r2SCAN meta-GGA run on strontium manganese phosphide (SrMn4P2) in Cmmm finished: mean Bader charge (Sr) = 1.46 e, mean Bader charge (Mn) = 0.34 e, mean Bader charge (P) = -1.40 e